First-principles data

compound  space group  system  functional  remark  result
ordered Hf$_{0.25}$Ti$_{0.75}$  P4/mmm  (110)-oriented surface, 10.6 Å thick  PBE  -  ⟨d$_{NN}$⟩ 2.814 Å; film thickness t from the outermost nuclear positions 8.562 Å; shortest interatomic distance d$_{min}$ 2.720 Å
Pb3SiSn4  Cm  -  PET-OMat-S (machine-learned potential)  -  VRH shear modulus G 15.24 GPa; isotropic Young's modulus in the Voigt–Reuss–Hill (VRH) scheme 39.53 GPa; max. Γ phonon freq. (computed cell) 273.7 cm^-1; enthalpy of mixing ΔH$_{mix}$ from the Cm end members SiSn and PbSn 50.18 meV per atom
MnPtTe$_{2}$  P$\bar{3}$m1  (10$\bar{1}$0)-oriented surface, 7.4 Å thick  PBE  -  ⟨d$_{NN}$⟩ 2.694 Å; film thickness t from the outermost nuclear positions 6.907 Å; shortest interatomic distance d$_{min}$ 2.670 Å
HfWN$_{2}$  P$\bar{6}$m2  neutral carbon interstitial defect (C$_{\mathrm{i}}$), 36-atom supercell  BLYP  -  electronic density of states near the Fermi level (within about 0.4 eV) 0.222 states/eV per atom
Y$_{2}$SiGeO$_{7}$  Cm  -  PBEsol  -  mass density 4.376 g/cc; ⟨d$_{NN}$⟩ 1.783 Å; lattice constant a 6.912 Å; unit cell dimension b 9.043 Å; unit-cell edge length c 4.846 Å; angle between the a and c axes of the conventional cell 102.0 °
ZnSnO$_{3}$  C2/m  (001)-oriented surface, 5.8 Å thick  PBE  doubtful: it includes the strain energy of another functional's geometry  E$_{surf}$ 0.69 J/m^2
IrTe$_{2}$  C2/m  (110)-oriented surface, 9.3 Å thick  optB88-vdW  -  E$_{surf}$ 1.12 J/m^2
In2SeS  Pmn21  -  MACE-MPA-0+D3(BJ) (machine-learned potential)  without LO-TO splitting  highest phonon wavenumber at q = 0 (without LO–TO splitting) 288 cm^-1